Computed values

Compound	Space group	Case	measured	Functional	Remark	Result
AgNi2IO6	R3	(0001)-plane biaxial strain: +2%	-	HSE	not the ground state	lattice constant a 5.366 Å; lattice constant c 14.31 Å; density 6.258 g/cm³; mean distance to the nearest neighbour 1.966 Å; shortest distance from Ni to its first shell of neighbours 2.040 Å; longest distance from Ni to its first shell of neighbours 2.223 Å
PbSnSe2	Amm2	+2% uniaxial strain along [010]	-	LDA	-	energy relative to the unstrained cell 1.976 meV/atom; uniaxial stress, positive in tension 1.215 GPa
Sr3NiN2O	P4/mmm	(001)-plane biaxial strain: +1.5%	-	vdW-DF-cx	-	largest spin moment on one atom 0.949 μB
GeSe2	I-42d	+1.6% biaxial strain in the (001) plane	-	TASK	-	hole mass (harmonic mean over directions) 0.670 m_e
SrCuO2	Cmcm	strained +3.38% in shear between [001] and [100]	-	PET-OMAD-S (machine-learned potential)	-	energy relative to the unstrained cell 1.615 meV/atom; shear stress 1.085 GPa
Hf4Ni7Ge6	Im-3m	under 2.5 GPa	-	r²SCAN	-	lattice constant a 7.803 Å; density 10.91 g/cm³; mean distance to the nearest neighbour 2.505 Å; mean distance from the Ni site to its first shell of neighbours 2.633 Å
MgSn2PbTe4	P2/m	-	-	BEEF-vdW	-	volume 33.1 Å³/atom
Ge2SnSSe2	P-3m1	-	-	AM05	-	volume 22.8 Å³/atom
lead sulfide	Cmcm	-	PbS (Fm-3m): hole mass = 0.1 m_e	vdW-DF-C09	-	hole mass (harmonic mean over directions) 0.197 m_e
alpha-carbon tetrafluoride	C2/c	-	-	HSE06+D3	-	density 2.177 g/cm³; mean distance to the nearest neighbour 1.326 Å; β of the conventional cell 119.4 °
ScTaCoSi2	C2/m	-	-	r²SCAN	-	formation energy -0.70 eV/atom
V2FeCo	P4/mmm	-	-	SCAN	doubtful: it includes the strain energy of another functional's geometry	formation energy -0.13 eV/atom
Al2SeSCl2	Pm	+1.2% uniaxial strain along [010]	-	MN12-SX	doubtful	hole mass (harmonic mean over directions) 2.044 m_e
FePt2	I4_1/amd	-	-	GGA-PBEsol	not the ground state	calculated band gap 0.00 eV
ordered Na0.5Li0.5NbSe2	P-3m1	-	-	r²SCAN	-	formation energy -1.22 eV/atom
Pb4GeS5	I4	(001)-plane biaxial strain: -0.8%	-	PET-OMAD-S (machine-learned potential)	-	volume 24.3 Å³/atom